Computed values

CoAg2Cu3 in #164 by PBEsol+SOC → calculated energy band gap 0.0 eV